hybrid DFT (HSE06) predicts that Rb2ZrBr8 (C2/m) has a calculated monolayer bandgap E_g of 3.09 eV.